Calculated properties

* AgZn2InTe4 in I-4: r²SCAN+rVV10 net magnetization 0.00 μB/atom
* LaB2C in R-3m: r2SCAN net magnetization 0.00 μB/atom
* CdMnI4 in C2/m: r²SCAN+rVV10 (remark: the magnetic order is undecided) net magnetization 0.83 μB/atom
* Lu12Ta3WO28 in P1: r2SCAN (remark: the magnetic order is undecided) net magnetization 0.02 μB/atom